Simulation summary

When PbGe₂Si₅ [#25] is calculated with PET-OMAD-S (machine-learned potential), the shear modulus (Hill average) is 35.30 GPa, the Young's modulus (Hill average) is 90.61 GPa, the Poisson's ratio (Hill average) is 0.283, the longitudinal speed of sound in a polycrystal is 5.087 km/s, the transverse speed of sound in a polycrystal is 2.797 km/s and the elastic Debye temperature is 327.9 K. When Sc₂YGe₄ [#71] is calculated with PBEsol, the bulk modulus is 87 GPa. We ran SevenNet-l3i5 (machine-learned potential) on Al₃Zn₂PdY₃ [#189] and found that its shear modulus (Hill average) is 26.19 GPa, its Young's modulus (Hill average) is 70.61 GPa, its elastic constant C11 is 107.2 GPa, its elastic constant C12 is 60.08 GPa, its elastic constant C13 is 64.52 GPa and its elastic constant C33 is 105.9 GPa. We ran HSE06 on Au₆PNbS₈ [#115] (keeping the Ag₆PNbS₈ lattice) and found that its calculated band gap is 1.00 eV. We ran mBEEF on In₄B₂N₄AsP [#8] and found that its calculated band gap is 0.00 eV. When Ti6CrSb2 [Amm2] is calculated with MACE-MPA-0 (machine-learned potential) (remark: doubtful: it relaxed to a cell whose proportions differ from the given one's by over 8%), the bulk modulus is 114 GPa. We ran r2SCAN on Zr3Pt4Sb2As2 [I-42m] and found that its density is 9.906 g/cm³, its mean distance to the nearest neighbour is 2.665 Å, its lattice constant a is 6.359 Å, its lattice constant c is 12.00 Å and its mean distance from the Pt site to its 7 nearest neighbours is 2.692 Å. When GaCo₃Sc₂ [#166] is calculated with r2SCAN, the energy of formation is -0.31 eV/atom.